DFT results

crystal & symmetry & case & method & remark & E_surf [J m-2] \\
\hline
BaMgIn3 (100) & No. 119 & 9.5 Å thick & vdW-DF-C09 & doubtful: it includes the strain energy of another functional's geometry & 0.9 \\